{"compound": "C1 Si4", "space_group": "No. 141", "system": "P on the Si site (next to 2 C), 1-in-40 replacement", "method": "DFT-HSE06", "DOS near EF (about ±0.4 eV) [states/eV per atom]": 0.079}
{"compound": "Br1 Cl1 Rb1 Tl1", "space_group": "No. 123", "system": "neutral Rb self-interstitial, calculated in a cell of 32 atoms", "method": "vdW-DF", "computed largest energy gap near the Fermi level [eV]": 2.345, "computed HOMO-LUMO energy gap ΔEHL [eV]": 0.035}
{"compound": "Pt1 Rh4 Ti5 (110) surface", "space_group": "No. 123", "system": "4.1 Å slab", "method": "DFT-HSE06", "remark": "doubtful: it includes the strain energy of another functional's geometry", "surface energy [J/m^2]": 2.03}
{"compound": "In1 La2 Sc1 Se6", "space_group": "No. 6", "method": "DFT-PBEsol", "average volume per atom [Å^3/atom]": 26.9}